[r2SCAN] amorphous phase of InGaZnO4 (3 K/ps quench), Ga atom (bonded to 4 O; 4.00 Å from the defect) at an O vacancy (charge 0; the missing O was bonded to 2 In, 1 Ga and 1 Zn; nearest metals Ga at 1.5 Å, Zn at 1.8 Å, In at 2.0 Å, In at 2.5 Å and Zn at 3.3 Å) (remark: such values missed their lab check; a learned potential made the glass): quadrupole coupling C_Q of ⁷¹Ga = 12.6 MHz, field-gradient asymmetry η = 0.71
[r²SCAN ΔSCF on r²SCAN+rVV10 geometries] (101) surface of α-cristobalite SiO2 with a single-silanol density of 4.9 nm⁻², C atom (in C2H8AlHfO3; bonded to 3 H and Al; one of 2 alike) of the adsorbed product of the step Hf-O-H* + AlMe3 → Hf-O-AlMe2* + CH4 (earlier: HfCl4 binds at O-H and loses Cl as HCl, then H2O replaces the grafted group's Cl with OH, releasing HCl (three times)), surface concentration Γ = 0.61 nm⁻² (remark: its lab check passed, but had no case like this; the product may have lower forms): core-level C 1s binding energy (from the vacuum level of the adsorbate-free surface, calibrated to one measured line) = 289.00 eV